First-principles data

Within r2SCAN, a free-standing 1.56 nm diameter [001] nanowire of ZrSi2 [Cmcm] (42 atoms per repeat, as Zr14Si28, 300 K, current along the wire) (remark: not checked against measurements; partly reconstructed from the ideal cut) is found to have a ballistic conductance of 8.55 G₀, an area-normalized ballistic conductance of 0.345 ×10¹⁵ S/m², a ballistic conductance per unit area relative to bulk of 0.923 and an electrical conductivity normalized to the bulk value for the same constant relaxation time of 0.383.

A freestanding NW (wire axis ∥ [0001], D = 0.61 nm) of VSi₂ [No. 180] (15 atoms/cell, cell formula V₅Si₁₀, 300 K, I ∥ wire axis) was studied in r2SCAN (remark: not checked against measurements; partly reconstructed from the ideal cut; magnetic here, unlike the bulk, perhaps spuriously; functionals differ widely on its moments; its moments gain little, and may vanish with more k-points), where its ballistic conductance G with a rigid -0.2 eV shift of the Fermi level equals 1.28 G₀, its ballistic conductance G with a rigid -0.1 eV shift of the Fermi level equals 1.80 G₀, its ballistic conductance G with a rigid +0.1 eV shift of the Fermi level equals 1.65 G₀ and its ballistic conductance G with a rigid +0.2 eV shift of the Fermi level equals 1.73 G₀.

Within PBEsol on rescaled r2SCAN geometries, a free-standing 1.09 nm diameter [110] nanowire of Ru2Al3 [I4/mmm] (30 atoms per repeat, as Al18Ru12, 300 K, current along the wire) (remark: not checked against measurements; functionals differ widely on its moments; its moments gain little, and may vanish with more k-points) is found to have a ballistic conductance G with a rigid -0.2 eV shift of the Fermi level of 4.42 G₀, a ballistic conductance G with a rigid -0.1 eV shift of the Fermi level of 4.08 G₀, a ballistic conductance G with a rigid +0.1 eV shift of the Fermi level of 4.78 G₀ and a ballistic conductance G with a rigid +0.2 eV shift of the Fermi level of 5.56 G₀.

A freestanding NW (wire axis ∥ [0001], D = 0.86 nm) of Cu₂Al₃ [No. 164] (20 atoms/cell, cell formula Al₁₂Cu₈, 300 K, I ∥ wire axis) was studied in r2SCAN (remark: not checked against measurements), where its ballistic conductance G with a rigid -0.2 eV shift of the Fermi level equals 4.41 G₀, its ballistic conductance G with a rigid -0.1 eV shift of the Fermi level equals 4.28 G₀, its ballistic conductance G with a rigid +0.1 eV shift of the Fermi level equals 2.10 G₀ and its ballistic conductance G with a rigid +0.2 eV shift of the Fermi level equals 2.35 G₀.

Within RPBE on rescaled r2SCAN geometries, a freestanding NW (wire axis ∥ [001], D = 0.63 nm) of Pt₂Si [No. 139] (12 atoms/cell, cell formula Pt₈Si₄, 300 K, I ∥ wire axis) (remark: not checked against measurements) is found to have a ballistic conductance of 2.67 G₀, an area-normalized ballistic conductance of 0.650 ×10¹⁵ S/m², a ballistic conductance per unit area relative to bulk of 0.669 and an electrical conductivity normalized to the bulk value for the same constant relaxation time of 0.225.

A freestanding NW (wire axis ∥ [110], D = 0.79 nm) of Al₃Zr [No. 139] (Strukturbericht D0₂₃, 16 atoms per translational repeat, stoichiometry Al₁₂Zr₄, at 300 K, longitudinal current) was studied in PBEsol + non-self-consistent spin-orbit coupling on rescaled r2SCAN geometries (remark: not checked against measurements; very sensitive to the Fermi level; run without spin, though it may be magnetic), where its ballistic conductance G with a rigid -0.2 eV shift of the Fermi level equals 4.16 G₀, its ballistic conductance G with a rigid -0.1 eV shift of the Fermi level equals 2.94 G₀, its ballistic conductance G with a rigid +0.1 eV shift of the Fermi level equals 3.85 G₀ and its ballistic conductance G with a rigid +0.2 eV shift of the Fermi level equals 4.26 G₀.

Within PBEsol + non-self-consistent spin-orbit coupling on rescaled r2SCAN geometries, a free-standing 0.94 nm diameter [100] nanowire of OsSi [Pm-3m] (16 atoms per repeat, as Os8Si8, 300 K, current along the wire) (remark: not checked against measurements; functionals differ widely on its moments; its moments gain little, and may vanish with more k-points) is found to have a ballistic conductance of 7.48 G₀, an area-normalized ballistic conductance of 0.839 ×10¹⁵ S/m², a ballistic conductance per unit area relative to bulk of 2.36 and an electrical conductivity normalized to the bulk value for the same constant relaxation time of 0.879.

A freestanding NW (wire axis ∥ [21̄1̄0], D = 1.18 nm) of Pt₂Al₃ [No. 164] (29 atoms/cell, cell formula Al₁₇Pt₁₂, 300 K, I ∥ wire axis) was studied in PBEsol + non-self-consistent spin-orbit coupling on rescaled r2SCAN geometries (remark: not checked against measurements; partly reconstructed from the ideal cut), where its ballistic conductance G with a rigid -0.2 eV shift of the Fermi level equals 6.81 G₀, its ballistic conductance G with a rigid -0.1 eV shift of the Fermi level equals 5.52 G₀, its ballistic conductance G with a rigid +0.1 eV shift of the Fermi level equals 5.53 G₀ and its ballistic conductance G with a rigid +0.2 eV shift of the Fermi level equals 5.18 G₀.

A freestanding NW (wire axis ∥ [110], D = 1.18 nm) of Os₂Al₃ [No. 139] (35 atoms/cell, cell formula Al₂₁Os₁₄, 300 K, I ∥ wire axis) was studied in RPBE on rescaled r2SCAN geometries (remark: not checked against measurements; partly reconstructed from the ideal cut; its moments gain little, and may vanish with more k-points), where its ballistic conductance equals 4.33 G₀, its area-normalized ballistic conductance equals 0.301 ×10¹⁵ S/m², its ballistic conductance per unit area relative to bulk equals 0.540, its electrical conductivity normalized to the bulk value for the same constant relaxation time equals 0.237 and its majority-spin fraction of the ballistic conductance equals 55 %.

A freestanding NW (wire axis ∥ [101̄0], D = 0.56 nm) of Al₃Ir [No. 194] (12 atoms/cell, cell formula Al₉Ir₃, 300 K, I ∥ wire axis) was studied in r2SCAN (remark: not checked against measurements; partly reconstructed from the ideal cut), where its ballistic conductance G with a rigid -0.2 eV shift of the Fermi level equals 0.997 G₀, its ballistic conductance G with a rigid -0.1 eV shift of the Fermi level equals 0.860 G₀, its ballistic conductance G with a rigid +0.1 eV shift of the Fermi level equals 0.692 G₀ and its ballistic conductance G with a rigid +0.2 eV shift of the Fermi level equals 0.453 G₀.

A freestanding NW (wire axis ∥ [21̄1̄0], D = 0.76 nm) of Pd₂Al₃ [No. 164] (12 atoms/cell, cell formula Al₇Pd₅, 300 K, I ∥ wire axis) was studied in r2SCAN (remark: not checked against measurements; partly reconstructed from the ideal cut), where its ballistic conductance G with a rigid -0.2 eV shift of the Fermi level equals 2.19 G₀, its ballistic conductance G with a rigid -0.1 eV shift of the Fermi level equals 2.45 G₀, its ballistic conductance G with a rigid +0.1 eV shift of the Fermi level equals 3.40 G₀ and its ballistic conductance G with a rigid +0.2 eV shift of the Fermi level equals 2.85 G₀.

Within r2SCAN, a freestanding NW (wire axis ∥ [111], D = 0.77 nm) of ScAl [No. 221] (14 atoms/cell, cell formula Al₇Sc₇, 300 K, I ∥ wire axis) (remark: not checked against measurements; partly reconstructed from the ideal cut; magnetic here, unlike the bulk, perhaps spuriously; very sensitive to the Fermi level) is found to have a ballistic conductance G with a rigid -0.2 eV shift of the Fermi level of 2.57 G₀, a ballistic conductance G with a rigid -0.1 eV shift of the Fermi level of 2.05 G₀, a ballistic conductance G with a rigid +0.1 eV shift of the Fermi level of 1.47 G₀ and a ballistic conductance G with a rigid +0.2 eV shift of the Fermi level of 1.53 G₀.

Within RPBE on rescaled r2SCAN geometries, a freestanding NW (wire axis ∥ [100], D = 0.46 nm) of Nb [No. 229] (3 atoms per unit cell, T = 300 K, transport along the wire axis) (remark: not checked against measurements; functionals differ widely on its moments) is found to have a ballistic conductance G with a rigid -0.2 eV shift of the Fermi level of 3.97 G₀, a ballistic conductance G with a rigid -0.1 eV shift of the Fermi level of 3.99 G₀, a ballistic conductance G with a rigid +0.1 eV shift of the Fermi level of 2.99 G₀ and a ballistic conductance G with a rigid +0.2 eV shift of the Fermi level of 2.42 G₀.

Within RPBE on rescaled r2SCAN geometries, a freestanding NW (wire axis ∥ [21̄1̄0], D = 0.85 nm) of Ni₂Al₃ [No. 164] (17 atoms/cell, cell formula Al₁₀Ni₇, 300 K, I ∥ wire axis) (remark: not checked against measurements) is found to have a ballistic conductance of 3.66 G₀, an area-normalized ballistic conductance of 0.478 ×10¹⁵ S/m², a ballistic conductance per unit area relative to bulk of 0.830 and an electrical conductivity normalized to the bulk value for the same constant relaxation time of 0.330.

Within PBEsol + non-self-consistent spin-orbit coupling on rescaled r2SCAN geometries, a free-standing 0.98 nm diameter [100] nanowire of Rh [Fm-3m] (21 atoms per repeat, 300 K, current along the wire) (remark: not checked against measurements; functionals differ widely on its moments) is found to have a ballistic conductance G with a rigid -0.2 eV shift of the Fermi level of 11.0 G₀ and a ballistic conductance G with a rigid +0.2 eV shift of the Fermi level of 9.72 G₀.

A freestanding NW (wire axis ∥ [21̄1̄0], D = 1.86 nm) of WC [No. 187] (76 atoms/cell, cell formula W₃₈C₃₈, 300 K, I ∥ wire axis) was studied in PBEsol on rescaled r2SCAN geometries (remark: not checked against measurements), where its ballistic conductance G with a rigid -0.2 eV shift of the Fermi level equals 14.5 G₀, its ballistic conductance G with a rigid -0.1 eV shift of the Fermi level equals 16.3 G₀, its ballistic conductance G with a rigid +0.1 eV shift of the Fermi level equals 15.4 G₀ and its ballistic conductance G with a rigid +0.2 eV shift of the Fermi level equals 15.3 G₀.

A freestanding NW (wire axis ∥ [100], D = 0.59 nm) of AuAl₂ [No. 225] (9 atoms/cell, cell formula Al₆Au₃, 300 K, I ∥ wire axis) was studied in PBEsol on rescaled r2SCAN geometries (remark: not checked against measurements; partly reconstructed from the ideal cut; run without spin, though it may be magnetic), where its ballistic conductance G with a rigid -0.2 eV shift of the Fermi level equals 1.18 G₀, its ballistic conductance G with a rigid -0.1 eV shift of the Fermi level equals 1.61 G₀, its ballistic conductance G with a rigid +0.1 eV shift of the Fermi level equals 1.93 G₀ and its ballistic conductance G with a rigid +0.2 eV shift of the Fermi level equals 1.81 G₀.

Within PBEsol + non-self-consistent spin-orbit coupling on rescaled r2SCAN geometries, a freestanding NW (wire axis ∥ [21̄1̄0], D = 0.97 nm) of Re [No. 194] (14 atoms per unit cell, T = 300 K, transport along the wire axis) (remark: not checked against measurements) is found to have a ballistic conductance G with a rigid -0.2 eV shift of the Fermi level of 12.5 G₀, a ballistic conductance G with a rigid -0.1 eV shift of the Fermi level of 11.6 G₀, a ballistic conductance G with a rigid +0.1 eV shift of the Fermi level of 12.5 G₀ and a ballistic conductance G with a rigid +0.2 eV shift of the Fermi level of 11.9 G₀.

A free-standing 0.94 nm diameter [100] nanowire of RhSi [Pnma] (28 atoms per repeat, as Rh14Si14, 300 K, current along the wire) was studied in PBEsol on rescaled r2SCAN geometries (remark: not checked against measurements; partly reconstructed from the ideal cut), where its ballistic conductance equals 2.32 G₀, its area-normalized ballistic conductance equals 0.262 ×10¹⁵ S/m², its ballistic conductance per unit area relative to bulk equals 2.19 and its electrical conductivity normalized to the bulk value for the same constant relaxation time equals 2.70.

A freestanding NW (wire axis ∥ [001], D = 0.98 nm) of Cu₃Al [No. 59] (stoichiometry Al₇Cu₂₁, 28 atoms per cell along the wire, b longer than a, T = 300 K, current ∥ wire axis) was studied in r2SCAN (remark: not checked against measurements), where its ballistic conductance equals 4.92 G₀, its area-normalized ballistic conductance equals 0.506 ×10¹⁵ S/m², its ballistic conductance per unit area relative to bulk equals 0.536 and its electrical conductivity normalized to the bulk value for the same constant relaxation time equals 0.351.